First-principles data

| Compound | Symmetry | Functional | Result |
|---|---|---|---|
| La4SiBiSe2 | P2/m | r2SCAN+rVV10 | unscreened plasma energy of free electrons 3.09 eV; least unscreened plasma energy over polarisations 2.97 eV; lowest plasmon 0.81 eV; width of clear window above plasmon 0.00 eV; sunlight absorbed by an opaque piece 65 %; daylight through a 10 nm film 48 % |
| Mg-Cu-Al compound Mg₃Cu₄Al₂ | C2/m | r2SCAN meta-GGA | unscreened plasma energy of free electrons 4.90 eV; least unscreened plasma energy over polarisations 4.68 eV; lowest plasmon 13.53 eV; plasmonic quality −ε1/ε2 at 633 nm 0.57; sunlight absorbed by an opaque piece 28 %; daylight through a 10 nm film 18 % |
| La-Ga compound La₉Ga₄ | I4/m | r2SCAN meta-GGA | unscreened plasma energy of free electrons 1.85 eV; least unscreened plasma energy over polarisations 1.66 eV; lowest plasmon 11.51 eV; plasmonic quality −ε1/ε2 at 633 nm 0.16; sunlight absorbed by an opaque piece 38 %; daylight through a 10 nm film 19 % |
| calcium nickel germanide Ca₃Ni₃Ge | Cmcm | r2SCAN meta-GGA | unscreened plasma energy of free electrons 3.04 eV; least unscreened plasma energy over polarisations 1.81 eV; lowest plasmon 12.25 eV; plasmonic quality −ε1/ε2 at 633 nm 0.33; sunlight absorbed by an opaque piece 41 %; daylight through a 10 nm film 35 % |
| CmRhIr | Imma | r2SCAN meta-GGA | unscreened plasma energy of free electrons 3.28 eV; least unscreened plasma energy over polarisations 3.21 eV; plasmonic quality −ε1/ε2 at 633 nm 0.34; sunlight absorbed by an opaque piece 35 %; daylight through a 10 nm film 16 %; mean interband ε2 from 800 to 2500 nm 62 |
| Y-Ag-Ga compound YAg₈Ga₄ | I4/mmm | r2SCAN meta-GGA | unscreened plasma energy of free electrons 5.03 eV; least unscreened plasma energy over polarisations 4.59 eV; lowest plasmon 9.97 eV; plasmonic quality −ε1/ε2 at 633 nm 0.75; sunlight absorbed by an opaque piece 30 %; daylight through a 10 nm film 25 % |
| Sr-Ni-Ga compound SrNi₆Ga₁₂ | R-3m | r2SCAN meta-GGA | unscreened plasma energy of free electrons 2.24 eV; lowest plasmon 14.66 eV; plasmonic quality −ε1/ε2 at 633 nm 0.23; sunlight absorbed by an opaque piece 37 %; daylight through a 10 nm film 18 %; width of hyperbolic range 0.00 eV |
| Hf-Co-Ru compound Hf₃CoRu₂ | P4/mmm | r2SCAN meta-GGA | unscreened plasma energy of free electrons 4.22 eV; least unscreened plasma energy over polarisations 4.15 eV; lowest plasmon 13.02 eV; sunlight absorbed by an opaque piece 49 %; daylight through a 10 nm film 23 %; width of hyperbolic range 0.00 eV |
| tantalum niobium boride TaNbB₂ | Amm2 | r2SCAN meta-GGA | unscreened plasma energy of free electrons 4.91 eV; least unscreened plasma energy over polarisations 4.24 eV; lowest plasmon 22.87 eV; plasmonic quality −ε1/ε2 at 633 nm 0.02; sunlight absorbed by an opaque piece 43 %; daylight through a 10 nm film 24 % |
| Ag-Sn compound Ag₈Sn₃ | C2/m | r2SCAN meta-GGA | unscreened plasma energy of free electrons 6.04 eV; least unscreened plasma energy over polarisations 4.88 eV; lowest plasmon 9.08 eV; plasmonic quality −ε1/ε2 at 633 nm 0.92; sunlight absorbed by an opaque piece 24 %; daylight through a 10 nm film 25 % |
| Hf-Tc-Sn compound HfTcSn | I4/mmm | r2SCAN meta-GGA | unscreened plasma energy of free electrons 2.24 eV; least unscreened plasma energy over polarisations 1.08 eV; lowest plasmon 17.42 eV; sunlight absorbed by an opaque piece 51 %; daylight through a 10 nm film 21 %; width of hyperbolic range 0.00 eV |
| Hf-Nb-Mn compound Hf₂NbMn | P4/mmm | r2SCAN meta-GGA | unscreened plasma energy of free electrons 4.38 eV; least unscreened plasma energy over polarisations 2.53 eV; lowest plasmon 18.78 eV; plasmonic quality −ε1/ε2 at 633 nm 0.44; sunlight absorbed by an opaque piece 37 %; daylight through a 10 nm film 32 % |